## Sc₃N₂ [C2/m, no. 12]
r²SCAN results
density: 3.87 g/cm³
cohesive energy: 6.06 eV/atom
states at Fermi level: 0.344 per eV per atom

## Ni₃₂Si₃₂B [R3, no. 146], non-spin-polarized
r²SCAN results
density: 6.43 g/cm³
cohesive energy: 5.00 eV/atom
states at Fermi level: 0.299 per eV per atom

## baddeleyite-type HfO₂, non-spin-polarized
r²SCAN results
density: 10.10 g/cm³
cohesive energy: 7.82 eV/atom
experimental value: HfO2 (monoclinic, P21/c): density 10.3 g/cm³ (powder), cohesive energy 7.6959 eV per atom (0 K)

## YBi3O6 [R-3]
r²SCAN results
density: 7.79 g/cm³
energy above competing phases: 88 meV/atom
cohesive energy: 4.66 eV/atom